{"compound": "wurtzite GaN", "space_group": "P63mc", "system": "complex formed by Ga-site Ge and Ga-site Mn, charge +1, spin 2, about C1 symmetry, nucleus: Ga with 4 N at 1.94 to 1.97 Å, 3.18 Å from the atom with the most spin", "method": "hybrid DFT (HSE06)", "⁶⁹Ga quadrupole coupling constant [MHz]": 8.56, "asymmetry of the EFG tensor": 0.74, "Voronoi spin population of the atom [electrons]": 0.010, "s-projected spin magnetization within the atom's PAW sphere [electrons]": 0.004, "p-projected spin magnetization within the atom's PAW sphere [electrons]": 0.008}
{"compound": "β-Ga2O3", "space_group": "C2/m", "system": "Be on Ga's site next to Ti on Ga's site, charge +1, spin 1/2, on the Ga site with 4 O at a mean 1.84 Å and the Ga site with 6 O at a mean 2.00 Å, about Cs symmetry, nucleus: Ga with 4 O at 1.83 to 1.88 Å, 3.35 Å from the atom with the most spin, mean of 2 alike", "method": "hybrid DFT (HSE06)", "⁶⁹Ga quadrupole coupling constant [MHz]": 20.7, "asymmetry of the EFG tensor": 0.30, "Voronoi spin population of the atom [electrons]": 0.000}